- scheelite-type CaMoO4 in I41/a, Pt substituting for Mo, 1 in 4: optPBE-vdW total magnetic moment per cell 2 Bohr magnetons, maximum spin magnetic moment on a single atom 0.675 Bohr magnetons
- monoclinic HfS₃ in No. 11, indium atom occupying a sulfur lattice site (In_S) (site 1 of 3), doped with 4.17% indium: LDA (remark: doubtful) total magnetic moment per cell 0.047 Bohr magnetons, maximum spin magnetic moment on a single atom 0.006 Bohr magnetons
- monoclinic BaInTaO₅ in No. 15, neutral indium-on-tantalum antisite (In_Ta), periodic cell with 32 atoms: MS0 total magnetic moment per cell 2 Bohr magnetons, maximum spin magnetic moment on a single atom 0.593 Bohr magnetons
- Na2LiScCl6 in R3, neutral Sc vacancy, 40-atom cell: LDA total magnetic moment per cell 3.001 Bohr magnetons, maximum spin magnetic moment on a single atom 0.386 Bohr magnetons
- rhombohedral In₃Se₄ in No. 166, nickel atom occupying an indium lattice site (Ni_In) (3-fold site), substitution level 1/12: HSE12 (remark: doubtful) total magnetic moment per cell 1.29 Bohr magnetons
- CuGeO₃, chromium atom occupying a copper lattice site (Cr_Cu) in a sheet, substitution level 1/6: GGA-PBEsol total magnetic moment per cell 7 Bohr magnetons
- monoclinic Cs₂AgNbSe₄ in No. 15, antimony atom occupying a selenium lattice site (Sb_Se), substitution level 1/16: r²SCAN total magnetic moment per cell 1 Bohr magnetons, maximum spin magnetic moment on a single atom 0.332 Bohr magnetons
- Sr2FePbO6 in P21/c, neutral H interstitial, 40-atom cell: HISS (remark: not the ground state) total magnetic moment per cell 17 Bohr magnetons, maximum spin magnetic moment on a single atom 4.047 Bohr magnetons